DFT results

We ran DD-RSH-CAM on O vacancy in Cs5BiMo4O16 (space group C2/c) (site 8f at 0.0 0.08 0.58) (remark: further charges may be stable) and found that its transition level ε(+2/+1) measured from the VBM is 3.86 eV, its transition level ε(+2/+1) measured down from the CBM is 2.77 eV, its transition level ε(+1/0) measured from the VBM is 5.10 eV and its transition level ε(+1/0) measured down from the CBM is 1.54 eV.
We ran r²SCAN with HSE06 band edges on the tin self-interstitial (Sn_{i}) in ordered Sn0.5Ge0.5O2 (space group I41md) (remark: further charges may be stable) and found that its transition level ε(+4/+2) measured from the VBM is 2.28 eV, its transition level ε(+4/+2) measured down from the CBM is 0.78 eV, its transition level ε(+2/+1) measured from the VBM is 3.00 eV, its transition level ε(+2/+1) measured down from the CBM is 0.06 eV, its transition level ε(+1/0) measured from the VBM is 3.04 eV and its transition level ε(+1/0) measured down from the CBM is 0.01 eV.
We ran r²SCAN+rVV10 with HSE06 band edges on N on Te's site in BaLaAuTeSe2 (space group Cmcm) and found that its transition level ε(0/-1) measured from the VBM is 0.03 eV and its transition level ε(0/-1) measured down from the CBM is 1.74 eV.
When Ni on Pb's site in Pb2B2O5 (space group P1) (site 1a at 0.75 0.49 0.17) is calculated with r²SCAN with HSE06 band edges, the transition level ε(+1/0) measured from the VBM is 0.63 eV, the transition level ε(+1/0) measured down from the CBM is 3.13 eV, the transition level ε(0/-1) measured from the VBM is 3.01 eV and the transition level ε(0/-1) measured down from the CBM is 0.75 eV.
We ran r2SCAN on a vacancy–chlorine defect pair (V_{Te}–Cl_{Te}) in sphalerite zinc telluride (remark: the host may rearrange around Cl_Te–v_Te(+1)) and found that its transition level ε(+3/+1) measured from the VBM is 0.28 eV.
When antisite sulfur on the thallium sublattice (S_{Tl}) in thallium bismuth disulfide (space group R-3m) is calculated with r²SCAN+rVV10 with HSE06 band edges (remark: further charges may be stable), the transition level ε(+1/0) measured from the VBM is 0.83 eV and the transition level ε(+1/0) measured down from the CBM is 0.00 eV.
When a tantalum–scandium defect pair (Ta_{Hf}–Sc_{Hf}) in monoclinic hafnium(IV) oxide (space group P21/c) is calculated with PBE0, the transition level ε(+1/0) measured from the VBM is 0.75 eV, the transition level ε(0/-1) measured from the VBM is 5.18 eV and the transition level ε(-1/-2) measured from the VBM is 5.79 eV.
We ran r²SCAN with HSE06 band edges on iron replacing copper (Fe_{Cu}) in CuGeLa3S7 (space group P63) and found that its transition level ε(+2/+1) measured from the VBM is 0.73 eV, its transition level ε(+2/+1) measured down from the CBM is 1.97 eV, its transition level ε(+1/0) measured from the VBM is 1.69 eV, its transition level ε(+1/0) measured down from the CBM is 1.01 eV, its transition level ε(0/-1) measured from the VBM is 2.52 eV and its transition level ε(0/-1) measured down from the CBM is 0.18 eV.
When a phosphorus vacancy (V_{P}) in Al2P4Sr3 (space group C2/c) (8f (0.16, 0.08, 0.58)) is calculated with r²SCAN with HSE06 band edges, the transition level ε(0/-1) measured from the VBM is 1.76 eV and the transition level ε(0/-1) measured down from the CBM is 0.22 eV.
We ran r²SCAN with HSE06 band edges on a copper vacancy (V_{Cu}) in Cu2S3Si (space group Cmc21) and found that its transition level ε(0/-1) measured from the VBM is 0.12 eV and its transition level ε(0/-1) measured down from the CBM is 2.27 eV.
When O on As's site in MgSiAsP (space group Cc) is calculated with r²SCAN with HSE06 band edges, the transition level ε(+1/0) measured from the VBM is 0.76 eV, the transition level ε(+1/0) measured down from the CBM is 1.10 eV, the transition level ε(0/-1) measured from the VBM is 1.26 eV and the transition level ε(0/-1) measured down from the CBM is 0.60 eV.
We ran r²SCAN+rVV10 with HSE06 band edges on fluorine replacing tellurium (F_{Te}) in GST-124 (space group R3m) (Wyck. 3a, frac. coords. 0 0 0.44) (remark: further charges may be stable) and found that its transition level ε(+1/-1) measured from the VBM is 0.06 eV and its transition level ε(+1/-1) measured down from the CBM is 0.34 eV.